Computed values

r2SCAN+rVV10 gives Al2Au2Nd [P4/nmm, no. 129] a r2SCAN+rVV10 work of adhesion Wad with Al(111) of 2.07 J/m², an interface energy with Al(111) (r2SCAN+rVV10) of 0.51 J/m² and a wetting ratio with the aluminum (111) surface calculated using r2SCAN with the rVV10 van der Waals correction of 0.946. r2SCAN+rVV10 predicts that Ge2LaMg6 [P4/mmm, no. 123] has a r2SCAN+rVV10 work of adhesion Wad with Al(111) of 1.39 J/m² and a wetting ratio with the aluminum (111) surface calculated using r2SCAN with the rVV10 van der Waals correction of 0.636. r2SCAN+rVV10 gives AlLi2Pt [F-43m, no. 216] (partner: Al(111), face: (1 1 0)) a r2SCAN+rVV10 work of adhesion Wad with Al(111) of 2.32 J/m², a wetting ratio with the aluminum (111) surface calculated using r2SCAN with the rVV10 van der Waals correction of 1.06 and an interface energy with Al(111) (r2SCAN+rVV10) of 0.04 J/m².